First-principles data

Task: estimate the optB88-vdW on rev-vdW-DF2 geometries result for an ordered monolayer of the phosphonic acid C11H25O4P (R-PO(OH)2 → RPO3H* + ½ H2, R = 11-hydroxyundecyl) on bare W(110) (4.72 molecules per nm², 1 per cell) (remark: this kind of calculation missed its lab check; such changes were mostly too negative; noisy by about 0.05 eV).
Answer: change in work function on coating -3.47 eV